At the DFT-r2SCAN level, monoclinic Au3SnP7 [P21/m] shows a shear modulus G of 51 GPa and an E-modulus of 129 GPa.